formula; system; method; remark; result
B-substituted polar orthorhombic Hf0.5Zr0.5O2 with B on 6.25% of cation sites and 1.56% of the O sites vacant to compensate it; mechanically free, single Hf15Zr15B2O63 SQS, monodomain, long axis as 1, polarization as 3, sign of P taken from the fluorite reference; hybrid DFT (HSE06); not checked against measurements; "piezoelectric modulus e33 -1.21 C m⁻²; piezoelectric modulus e31 -1.41 C m⁻²; piezoelectric modulus e32 -1.23 C m⁻²; piezoelectric modulus e15 -0.13 C m⁻²; piezoelectric modulus e24 0.47 C m⁻²"
(Mg, Ta)-codoped w-AlN with Mg on 4.17% and Ta on 2.08% of cation sites; no applied stress, one SQS realization with cell contents Al45Mg2TaN48, uniformly poled (one domain); hybrid DFT (HSE06); not checked against measurements; "piezoelectric modulus e33 1.64 C m⁻²; piezoelectric modulus e31 -0.61 C m⁻²; piezoelectric modulus e15 -0.31 C m⁻²; effective piezoelectric stress coefficient e31,f of a clamped film -1.13 C m⁻²"
wz-Ga0.75Sc0.25N with a cation-site Al concentration of 25%; no applied stress, one SQS realization with cell contents Ga24Sc12Al12N48, uniformly poled (one domain); DFT (PBEsol); not checked against measurements; "piezoelectric modulus e33 1.76 C m⁻²; piezoelectric modulus e31 -0.58 C m⁻²; piezoelectric modulus e15 -0.27 C m⁻²; effective piezoelectric stress coefficient e31,f of a clamped film -1.42 C m⁻²"
wz-Al0.75Sc0.25N with a cation-site Y concentration of 16.7%; single-domain (0001) epitaxial film, +1% biaxial strain, alloy modeled by one Al28Sc12Y8N48 SQS; DFT (r2SCAN); not checked against measurements; "piezoelectric modulus e33 2.72 C m⁻²; piezoelectric modulus e31 -0.71 C m⁻²; piezoelectric modulus e15 -0.22 C m⁻²; effective piezoelectric stress coefficient e31,f of a clamped film -2.56 C m⁻²"
(In, Lu)-codoped w-AlN with In on 8.33% and Lu on 8.33% of cation sites; no applied stress, one SQS realization with cell contents Al40In4Lu4N48, uniformly poled (one domain); DFT (PBEsol); not checked against measurements; "piezoelectric modulus e33 1.61 C m⁻²; piezoelectric modulus e31 -0.64 C m⁻²; piezoelectric modulus e15 -0.35 C m⁻²; effective piezoelectric stress coefficient e31,f of a clamped film -1.23 C m⁻²"
germanium-doped ZrO2 in the polar Pca2_1 phase, Ge on 6.25% of cation sites; (001) film with ε_xx = ε_yy = +2% in the film plane, one quasirandom Zr30Ge2O64 supercell, monodomain, index 1 for the long axis, index 3 for the polarization direction relative to fluorite; DFT-LDA; not checked against measurements; "piezoelectric modulus e33 -2.31 C m⁻²; piezoelectric modulus e31 -2.37 C m⁻²; piezoelectric modulus e32 -1.97 C m⁻²; piezoelectric modulus e15 -0.45 C m⁻²; piezoelectric modulus e24 0.87 C m⁻²"
w-AlN with 6.25% O on the anion sublattice and 2.08% compensating vacancies on the cation sublattice; (0001) film at +3% biaxial strain, Al47N45O3 cell, single domain; DFT-LDA; not checked against measurements; "piezoelectric modulus e33 2.35 C m⁻²; piezoelectric modulus e31 -0.65 C m⁻²; piezoelectric modulus e15 -0.18 C m⁻²; effective piezoelectric stress coefficient e31,f of a clamped film -1.66 C m⁻²"
wurtzite Al0.75Sc0.25N with La on 16.7% of the cation sites; (0001) film at +1% biaxial strain, one quasi-random Al28Sc12La8N48 cell, single domain; DFT (PBEsol); not checked against measurements; "piezoelectric modulus e33 2.45 C m⁻²; piezoelectric modulus e31 -0.66 C m⁻²; piezoelectric modulus e15 -0.49 C m⁻²; effective piezoelectric stress coefficient e31,f of a clamped film -2.19 C m⁻²"
aluminum- and silicon-doped Pca2_1 ZrO2 with the two dopants on 6.25% and 3.12% of the cation sites respectively and 1.56% of the O sites vacant for charge compensation; mechanically free, single Zr29Al2SiO63 SQS, monodomain, long axis as 1, polarization as 3, sign of P taken from the fluorite reference; hybrid DFT (HSE06); "not checked against measurements; the polar phase is strongly distorted"; "piezoelectric modulus e33 -1.24 C m⁻²; piezoelectric modulus e31 -1.34 C m⁻²; piezoelectric modulus e32 -1.47 C m⁻²; piezoelectric modulus e15 -0.31 C m⁻²; piezoelectric modulus e24 0.80 C m⁻²"
wurtzite ZnO with uncompensated vacancies on 6.25% of the O sites; stress-free, Zn48O45 cell, single domain; DFT (PBEsol); not checked against measurements; "piezoelectric modulus e33 1.11 C m⁻²; piezoelectric modulus e31 -0.52 C m⁻²; piezoelectric modulus e15 -0.39 C m⁻²; effective piezoelectric stress coefficient e31,f of a clamped film -1.04 C m⁻²"
wurtzite GaN with In on 50% of the cation sites; stress-free, one quasi-random Ga24In24N48 cell, single domain; DFT-LDA; not checked against measurements; "piezoelectric modulus e33 1.07 C m⁻²; piezoelectric modulus e31 -0.55 C m⁻²; piezoelectric modulus e15 -0.39 C m⁻²; effective piezoelectric stress coefficient e31,f of a clamped film -0.91 C m⁻²"
(Mg, W)-codoped w-GaN with Mg on 25% and W on 8.33% of cation sites; no applied stress, one SQS realization with cell contents Ga32Mg12W4N48, uniformly poled (one domain); hybrid DFT (HSE06); not checked against measurements; "piezoelectric modulus e33 0.91 C m⁻²; piezoelectric modulus e31 -0.32 C m⁻²; piezoelectric modulus e15 -0.22 C m⁻²; effective piezoelectric stress coefficient e31,f of a clamped film -0.62 C m⁻²"
polar orthorhombic (Pca21) HfO2 with Y on 12.5% of the cation sites and compensating vacancies on 3.12% of the O sites; (111) film at 0% biaxial strain, one quasi-random Hf28Y4O62 cell, single domain, axis 1 the long one and 3 along the polarization as counted from fluorite; DFT-LDA; not checked against measurements; "piezoelectric modulus e33 -0.70 C m⁻²; piezoelectric modulus e31 0.28 C m⁻²; piezoelectric modulus e32 -0.91 C m⁻²; piezoelectric modulus e15 0.34 C m⁻²; piezoelectric modulus e24 0.81 C m⁻²"
wurtzite ZnO with Cd on 25% of the cation sites; (0001) film at +3% biaxial strain, one quasi-random Zn36Cd12O48 cell, single domain; DFT (PBEsol); "not checked against measurements; the gap is narrow, which makes responses unsure"; "piezoelectric modulus e33 1.88 C m⁻²; piezoelectric modulus e31 -0.41 C m⁻²; piezoelectric modulus e15 -0.40 C m⁻²; effective piezoelectric stress coefficient e31,f of a clamped film -1.80 C m⁻²"
(Ca, V)-codoped w-AlN with Ca on 8.33% and V on 4.17% of cation sites; no applied stress, one SQS realization with cell contents Al42Ca4V2N48, uniformly poled (one domain); DFT (PBEsol); not checked against measurements; "piezoelectric modulus e33 1.67 C m⁻²; piezoelectric modulus e31 -0.60 C m⁻²; piezoelectric modulus e15 -0.33 C m⁻²; effective piezoelectric stress coefficient e31,f of a clamped film -1.28 C m⁻²"
Ga-substituted polar orthorhombic Hf0.5Zr0.5O2 with Ga on 6.25% of cation sites and 1.56% of the O sites vacant to compensate it; (111) film with ε_xx = ε_yy = +2% in the film plane, one quasirandom Hf15Zr15Ga2O63 supercell, monodomain, index 1 for the long axis, index 3 for the polarization direction relative to fluorite; DFT-LDA; "not checked against measurements; functionals disagree widely"; piezoelectric modulus e33 -1.28 C m⁻²